Calculated properties

Within GGA-PBEsol, the (010) surface of Sc2TiSiO7 (Cm) (8.7 Å film) is found to have an ionization energy of 6.41 eV.